A (11-20) film of Ag3Al (about 9 Å thick) was studied in vdW-DF3-opt2 (remark: doubtful), where its work function equals 4.58 eV.

Within r²SCAN, a (0001)-oriented film of In2AgNi2 (about 10 Å thick (on the ordered crystal's own axes), with Al for the outermost In) is found to have a work function of 4.56 eV.

Within SOGGA, the (110) surface of TaRu5Si4 (P4/mmm) (8.2 Å film) is found to have a work function of 4.78 eV.

The (010) surface of TiTa2Mo (Immm) (4.6 Å film) was studied in LDA, where its work function equals 4.75 eV.